First-principles data

Q: What does HSE06 give for oxygen-site sulfur (SO) in ordered Hf₀.₅Zr₀.₅O₂ (space group Pc) (polar orthorhombic phase, Hf and Zr in alternate (001) planes, charge +1, spin 1/2, on the O site with 2 Hf and 1 Zr at a mean 2.11 Å, about C1 symmetry, nucleus: Zr with 6 O at 2.03 to 2.35 Å and 1 S at 2.50 Å, 2.5 Å from the atom with the most spin) (remark: this charge is never the stable one; the isotropic part lacks core polarization)?
A: The ⁹¹Zr anisotropic hyperfine coupling constant b (A∥ = a + 2b) is 0.20 MHz.

Q: What does RPBE + harmonic transition-state theory on rescaled r2SCAN geometries and vibrations give for interstitial iodine (Iᵢ) diffusion in hafnium(III) nitride (space group Fm-3m) (resting state: I_N + kicked-out N) (remark: not checked against measurements; the lowest interstitial has a host atom off its site, which may take a high barrier to reach; the small cell strains the interstitial, raising its energy; the small cell strains the saddle, raising its energy; a lower path may have been missed; most of the impurity would be trapped at vacancies, so a measured diffusivity would be lower; reaching this path from the most stable site may cost more)?
A: The log10 diffusivity (m²/s, T = 100 °C) is -50.8, the log10 diffusivity (m²/s, T = 400 °C) is -31.2, the log10 diffusivity (m²/s, T = 800 °C) is -22.1, the diffusion activation energy Q (from the slope of the Arrhenius plot at 400 °C) is 3.25 eV and the log10 D0 (D0 in m²/s, T = 400 °C) is -6.8.

Q: What does HSE06 give for an O vacancy near the interface of orthorhombic HfO₂(100) on amorphous Al₂O₃ (3.9 Å from interface 2 in a-Al₂O₃, coordinated by 3 Al) (remark: one site in one model; a metastable level; this method missed its lab check; includes rebonding)?
A: The unrelaxed +1 → 0 transition level above the valence band of orthorhombic HfO₂ is 5.42 eV, the Franck-Condon relaxation energy in charge state 0 after the vertical transition from +1 is 1.96 eV, the unrelaxed 0 → +1 transition level above the valence band of orthorhombic HfO₂ is 1.63 eV, the Franck-Condon relaxation energy in charge state +1 after the vertical transition from 0 is 1.84 eV and the ΔQ between the relaxed geometries of charge states +1 and 0 is 5.6 amu^½ Å.

Task: estimate the PBE0-D3(BJ)//ωB97X-D3(BJ) result for RuH(O)F₃ + AlH₃ → RuH₂(O)F₂ + AlH₂F (gas-phase ligand exchange) (remark: not checked against measurements; a species has a lower, rearranged form).
Answer: ΔH_rxn at 298 K -220.9 kJ mol⁻¹